Compound & Case & Functional & Remark & Log10 of the net rate per site in s⁻¹, ignoring competing reactions (150 °C) & Log10 of the net rate per site in s⁻¹, ignoring competing reactions (250 °C) & Log10 of the net rate per site in s⁻¹, ignoring competing reactions (350 °C) & Log10 of the net rate per site in s⁻¹, ignoring competing reactions (450 °C) \\
\hline
a-SiO2 with a surface OH coverage of 4.1 per nm² & reaction O-H* + SiMe2(C2H4CF3)(NMe2) → O-SiMe2(C2H4CF3)* + HNMe2 (SiMe2(C2H4CF3)(NMe2) = (dimethylamino)dimethyl(3,3,3-trifluoropropyl)silane), 10 Pa gas pressure, 1.45 nm² cell & transition-state theory on ωB97M-V//r2SCAN+rVV10 & r2SCAN+rVV10 missed its lab check on sticking probabilities; one patch of a glass that a learned potential made; the saddle may be that of another motion; the slab has a lower form & 2.2 & 1.0 & 0.2 & -0.3 \\